Computed values

rev-vdW-DF2//r2SCAN+rVV10 run on a-Ta2O5 slab with 4.7 surface OH per nm², reaction O-H* + Ru(EtCp)2 → O-Ru(EtCp)* + EtCpH (Ru(EtCp)2 = bis(ethylcyclopentadienyl)ruthenium) at a full inhibitor layer of (dimethylamino)trimethylsilane (bound by SiMe3(NMe2) + H* → SiC3H9* + C2H7N; 3.9 per nm²), simulation cell cross-section 1.27 nm² (remark: not checked against measurements; from a constrained structure, not a true saddle; one patch of a glass that a learned potential made; the slab has a lower form) finished: ΔETS (vs. separated reactants) = 6.13 eV, transition-state destabilization by the inhibitor (positive if raised), inhibited minus uninhibited surface at their respective best sites = 5.85 eV
optB88-vdW//r2SCAN+rVV10 run on Cu2O(100) model of the Cu native oxide, with 5.6 bridging OH sites per nm², reaction O-H* + hexyne → O-(hexyne·H)* (hexyne = 3-hexyne), simulation cell cross-section 1.43 nm² (remark: not checked against measurements) finished: adsorbed-product state energy with respect to the isolated reactants = -1.40 eV
DD-r2SCAN run on zinc-blende ZnS, N-for-S substitution, ground-state structure at each charge state q (remark: not checked against measurements) finished: (-1/0) level relative to the valence band maximum = 0.58 eV, shift per unit pressure of the (0/-1) defect level measured from the valence band edge, ET − EV = -69 meV/GPa, d(EC − ET)/dp, 0/-1 level = 131 meV/GPa
ωB97M-V with measured sublimation enthalpies run on reaction RuF5(g) + 5/3 NH3(g) → Ru(s) + 5/6 N2(g) + 5 HF(g) (remark: this method missed its lab check) finished: change in enthalpy on reaction, ΔH, at 298 K = -4.86 eV
optB88-vdW//rev-vdW-DF2 run on Mo(C2H4)Br3* on Mo(110) (remark: the same calculation in rev-vdW-DF2 missed its lab check; some starts fell apart, so it may be short-lived) finished: formation energy (reference phases: Mo(s), HBr(g), CH4(g), H2(g)) = -4.61 eV
r2SCAN-D4/SMD//B3LYP-D4 run on the aqueous cleavage of the Si-O bond of Si(OH)F2-OSi(OH)3 (a cluster model of SiO2) by water (helped by H3PO4), 3 further explicit waters, etchant at 1 mol/L, associative path (remark: this method missed its lab check; in ωB97M-V/SMD it lies below a neighboring minimum, so is no barrier from that side) finished: TS3 free energy referenced to the free reactants (H transfer, 25 °C) = 29.1 kJ mol⁻¹
HSE06 on r2SCAN+rVV10 geometries run on polar orthorhombic (Pca21) Hf0.5Zr0.5O2 with Gd on 3.12% of the cation sites and Ta on 3.12% of the cation sites, stress-free, one quasi-random Hf15Zr15GdTaO64 cell, lowest unconstrained path found for polarization reversal in 32 formula units (remark: 4f levels left out) finished: theoretical Eg (at the transition state) = 5.57 eV
HSE06 hybrid DFT run on diamond cubic Si in Fd-3m, Cu on Si's site, net spin 1 μB at charge 0 and 0 μB at charge -1 (remark: the spin is unsure; a lower electronic state was found; such energies were too low in their lab check) finished: vertical emission energy for radiative capture of an electron by the defect in charge state 0 = 0.44 eV, vertical excitation energy from the defect level to the CBM, initial charge state -1 = 0.82 eV, vertical emission energy for recombination of a valence band hole with the defect in charge state -1 = 0.32 eV, vertical optical ionization energy, hole to the valence band, initial charge state 0 = 0.70 eV